{"compound": "(010)-oriented triclinic Ag3 In1 La3 surface", "space_group": "P1̄, #2", "system": "11.2 Å slab", "method": "DFT-PBEsol", "work function [eV]": 2.91}
{"compound": "(100)-oriented monoclinic Ba1 Cu1 Ir1 surface", "space_group": "C2/m, #12", "system": "21.2 Å slab", "method": "DFT-HSE06", "work function [eV]": 2.33}
{"compound": "(100)-oriented tetragonal In3 Ti1 Zr4 surface", "space_group": "I4/mmm, #139", "system": "10.8 Å slab", "method": "HSE03", "work function [eV]": 3.82}
{"compound": "(112̄0)-oriented rhombohedral N2 Zr3 surface", "space_group": "R3m, #160", "system": "4.8 Å slab", "method": "DFT-r2SCAN", "work function [eV]": 3.24}
{"compound": "Ta3WMo", "space_group": "C2/m", "system": "(010) surface, 6.8 Å film", "method": "DFT-r2SCAN", "work function [eV]": 4.80}
{"compound": "(101)-oriented tetragonal Cu1 Fe4 Hf5 surface", "space_group": "P4/mmm, #123", "system": "12.1 Å slab", "method": "DFT-r2SCAN", "work function [eV]": 3.90}
{"compound": "(101̄0)-oriented trigonal Cu2 Mg3 Rh1 surface", "space_group": "P3̄m1, #164", "system": "7.6 Å slab", "method": "DFT-PBEsol", "work function [eV]": 3.74}
{"compound": "(112̄0)-oriented hexagonal As1 C2 In1 V4 surface", "space_group": "P6̄m2, #187", "system": "4.5 Å slab", "method": "HISS", "work function [eV]": 4.55}
{"compound": "Al1 Co2 Mn1", "system": "slab cut parallel to the (110) plane, thickness ≈ 10 Å, Sn substituted for the outermost Al", "method": "DFT (LDA)", "work function [eV]": 4.66}
{"compound": "(110)-oriented tetragonal Al1 Fe2 Si1 surface", "space_group": "P4/mmm, #123", "system": "3.9 Å slab", "method": "DFT (LDA)", "work function [eV]": 4.63}
{"compound": "(110)-oriented orthorhombic Ge1 La1 Pt2 surface", "space_group": "Pnma, #62", "system": "7.7 Å slab", "method": "DFT-HSE06", "work function [eV]": 3.64}
{"compound": "(010)-oriented monoclinic Ba4 Ca3 Sr2 surface", "space_group": "C2/m, #12", "system": "4.7 Å slab", "method": "HISS", "work function [eV]": 2.40}